Calculated properties

MnNbSe4 (P2/m, monoclinic); r2SCAN+rVV10; exfoliation energy 22.2 meV/Å^2; exfoliation energy per atom 82 meV per atom; E_exf (lower-energy stacking) 22.5 meV/Å^2; single-layer electronic density of states at the Fermi energy 0.37 per eV per atom; monolayer work function 5.34 eV
Ga2Mg2Se5 (P-3m1, trigonal); r2SCAN+rVV10; exfoliation energy 15.8 meV/Å^2; exfoliation energy per atom 23 meV per atom; monolayer ionization energy 5.30 eV; depth of the monolayer conduction band minimum below the vacuum level 4.14 eV; monolayer thickness t (top to bottom atomic plane) 12.74 Å